DFT results

Q: What does DFT-HSE06 give for a C_Al-F_O pair in alpha-Al2O3 (charge +1, spin 1/2, about C1 symmetry, nucleus: O with 1 C at 1.39 Å and 3 Al at 1.97 to 2.16 Å, 1.39 Å from the atom with the most spin)?
A: The oxygen-17 hyperfine interaction tensor eigenvalue closest to zero is 0.06 MHz, the intermediate-magnitude principal value of the ¹⁷O hyperfine tensor is -2.81 MHz, the largest-magnitude principal value of the ¹⁷O hyperfine tensor is -43.4 MHz and the core correction A_1c to the ¹⁷O Fermi-contact hyperfine coupling is 8.44 MHz.

Task: estimate the r²SCAN+rVV10 on r²SCAN geometries result for one impact of a neutral 25 eV Ar atom on fluorinated monoclinic HfO2(-111), with 18.3 F per nm², after adding 3.1 HF per nm² (incident along the normal, aimed at a point 0.1 Å from the highest Hf atom, on a line that passes 0.82 Å from F 1.7 Å above the top and 0.10 Å from Hf at the top, slab at 0 K, at the moment of the greatest force on the projectile) (remark: not checked against measurements; one trajectory, not a mean).
Answer: system potential energy measured from that of the unperturbed target and the free projectile 6.92 eV

Q: What does BEEF-vdW on rev-vdW-DF2 geometries give for an ordered monolayer of the thiol C18H38S (R-SH → RS* + ½ H2, R = octadecyl) on bare CoSi2(111), ending in a Si-Co-Si trilayer (5.47 molecules per nm², 2 per cell) (remark: this kind of calculation missed its lab check; such changes were mostly too negative)?
A: The ΔΦ is -2.00 eV.

Task: estimate the r²SCAN with HSE06 band edges result for a Mn_i center in tausonite (SrTiO3) (remark: not converged with the cell's size; a lower state may be missing; a charge may not be stable; less sure for a partly filled d or f shell; an unsure finite-size correction; the carriers may be the host's own; the host's gap is unsure).
Answer: (5+/7+) transition level above the valence band 0.04 eV and (5+/7+) transition level below the conduction band 3.29 eV

Q: What does ωB97M-V//r²SCAN+rVV10 give for the reaction Al(CH3COO)* + 2 F* → Al vacancy + AlF2(CH3COO)(g) at a top Al atom (originally bonded to 5 F) on (01-12) surface of α-AlF3 at its pentacoordinate site (1.92 nm² cell) (remark: not checked against measurements)?
A: The desorption energy of the etching product is 6.27 eV.

Q: What does rev-vdW-DF2 give for gaseous Sm(diglyme)(hfac)3 (from the crystal with space group P21/c, 4 formula units per primitive cell, an ordered model of a disordered crystal)?
A: The total dipole moment μ_tot is 9.31 D and the mean bond length ⟨d(Sm–O)⟩ is 2.461 Å.

Q: What does r²SCAN+rVV10 give for the clean p(2×2)-reconstructed Si(100) surface with asymmetric (buckled) dimers after uptake of 10.2 N atoms/nm² (1.18 nm² cell) (remark: a rebuilt layer, which a real surface needn't reach)?
A: The N_broken (back bonds, per cell) is 21.

Q: What does B3LYP-D4/C-PCM give for the second transition state in the aqueous cleavage of the Si-Si bond of SiH2(OH)-SiH3 (a cluster model of silicon) by NH2O⁻ (3 further explicit waters, etchant at 1 mol/L, associative path; at this point: Si-Si breaks)?
A: The Si–Si_LG distance (LG: leaving group) is 3.225 Å and the abs(ν_imag) is 94 cm-1.

Q: What does RPBE ΔSCF on r²SCAN+rVV10 geometries give for a Cl atom (bonded to Ti of the surface; one of 2 alike) of reacted SnCl4 (split into Cl2Sn (on Si and Ti) and 2 × Cl (on Ti)) on bare C54-TiSi2(001) (coverage 0.64 per nm²) (remark: not checked against measurements; the thin slab distorts; the surface is metastable, as it has a lower form; other products may be lower)?
A: The Cl 2p3/2 BE shift (after adding the work function of the surface without adsorbates, reference: Cl attached to Sn in SnCl4 vapor) is -4.50 eV.

Q: What does harmonic transition-state theory on optB88-vdW//rev-vdW-DF2 give for the reaction Ir(CH2CHCHCH2)* + O* → Ir* + CH2CHCH(CH2)O* on Ir(100) (remark: the same calculation in rev-vdW-DF2 missed its lab check on barriers; the saddle is only one stage's, and another may be higher; DFT didn't follow the whole path)?
A: The base-10 logarithm of the per-site forward rate constant in s⁻¹ at 200 °C and unit coverages is -6.3, the base-10 logarithm of the per-site forward rate constant in s⁻¹ at 300 °C and unit coverages is -3.1, the base-10 logarithm of the per-site forward rate constant in s⁻¹ at 400 °C and unit coverages is -0.9 and the log10 of the reverse reaction rate per site in s⁻¹ at unit coverages and 300 °C is 2.8.

Q: What does HSE06 on r²SCAN geometries give for AlAs (F-43m) with Mg replacing 3.12% of the Al atoms (6.8×10²⁰ cm⁻³) (periodic array of neutral dopants, at the undoped r2SCAN lattice, no spin-orbit coupling) (remark: not checked against measurements)?
A: The valence-band shift ΔE_v relative to the undoped crystal, aligned at the host cores is 0.094 eV, the remaining spectral weight at the top of the valence band is 94 %, the Mg contribution to the valence band maximum is 0.8 %, the doping-induced conduction band edge shift (aligned at the host cores) is 0.048 eV, the spectral weight P_Km(k) of the conduction band edge state is 99 % and the Mg contribution to the conduction band minimum is 0.5 %.

Q: What does r²SCAN+rVV10 give for the etch step *NH2 + *NH → *N + NH3(g) (NH3 forming from NH2 and a neighbouring NH; once the site has reacted with 3 HCl) on bare cubic TaN(100), distorted (1.54 nm² cell) (remark: other bonds change too; the ideal slab's distortion is peculiar to this cell; the initial surface may have a lower form; the reference surface relaxed to a lower form)?
A: The ZPE correction to the reaction energy with products fully separated is -0.11 eV.